Computed values

1. RaN$_{2}$ in C2/c: DFT (r2SCAN) volume per atom 20.2 A^3/atom